CCSD(T)//ωB97X-D3(BJ) predicts that the gas-phase dissociative ionization e⁻ + 1-C4H8 → C2H5 + C2H3⁺ + 2 e⁻ (parent molecule: 1-butene) has a thermochemical threshold energy at 0 K of 12.84 eV.